crystal & case & method & remark & interface distance d from the film's terminal cations to the electrode's first atomic layer [Å] & buckling of the first electrode layer [Å] & Bader charge per unit area of the electrode half nearer the interface [e/nm²] & average net Bader charge of the outermost O in the film [e] & maximum protrusion of film oxygen beyond the film's outermost cations [Å] \\
\hline
MFM capacitor at 0 V (ferroelectric: Pca21 Hf$_{0.5}$Zr$_{0.5}$O$_{2}$ (111), both electrodes: Pt (111)) & 6 cation planes thick, ordered alloy, fcc Pt strained to fit the film, abrupt single-domain model, polarization counted from cubic fluorite, with W in place of all the outermost cations and 1 O added for each outermost cation at its top interface, polarized away from the top interface, at the interface that the polarization points away from & r2SCAN+rVV10 & not checked against measurements; an electrode reconstructed; the film became distorted at an interface; the film reconstructed here & 3.70 & 0.12 & 2.59 & -0.90 & 1.74 \\